## bare NiSi(010), in the setting Pnma, whose b is the shortest axis, surface Si atom (bonded to 4 Ni, and to Cl and Nb of the adsorbate; 0.1 Å above the adsorbate-free surface's top heavy atom; one of 2 alike) beside reacted NbCl5 (split into Cl3Nb (on Ni and Si), Cl (on Si) and Cl (on Ni and Si)), coverage 0.89 per nm²
r2SCAN+rVV10 results
remark: the thin slab distorts; the surface is metastable, as it has a lower form; other products may be lower
shortest bond length Si-Ni: 2.31 Å
longest bond length Si-Ni: 2.56 Å
bond length Si-Cl (to the adsorbate): 2.13 Å
bond length Si-Nb (to the adsorbate): 2.79 Å